Computed values

Within PET-OMat corrected by r2SCAN+U, by classical dynamics, Co2P5O16 [P2/c, no. 13] is found to have a mean α_L (300–1200 K) from MD with a DFT-corrected interatomic potential of 10.7 ppm/K.